Calculated properties

With DD-r²SCAN, we obtain for a Ru dopant on a Zr site in monoclinic zirconia (spin magnetic moments of 1 and 0 μB in charge states -3 and -4, respectively, metastable in charge state -4) (remark: one charge is never the lowest (negative U); it has rearranged away from the named sites) a (3-/4-) thermodynamic transition level above the valence band edge of 5.55 eV and a (3-/4-) thermodynamic transition level below the conduction band edge of 0.46 eV.
Calculations on a Nb dopant on a Si site in alpha-silicon nitride (substitutional on Wyckoff letter c (multiplicity 6), nitrogen coordination number 4, mean neighbour distance 1.74 Å) with G0W0 from r²SCAN + r²SCAN relaxation energies (remark: less sure for a partly filled d or f shell; the host's gap may be too narrow; not converged with the cell's size; not checked against measurements) yield a (+/0) thermodynamic transition level above the valence band edge of 3.26 eV.